DFT results

HfZrAlN3 (I4mm) by PET-OMAD-S (machine-learned potential) -> shear modulus (Hill average) 164.4 GPa, Young's modulus (Hill average) 401.7 GPa, elastic constant C11 460.2 GPa, elastic constant C12 146.7 GPa, elastic constant C13 121.6 GPa, elastic constant C33 465.4 GPa
tetragonal AgNi (I41/amd) by DFT-PBE (remark: doubtful: it includes the strain energy of another functional's geometry) -> formation energy 0.28 eV per atom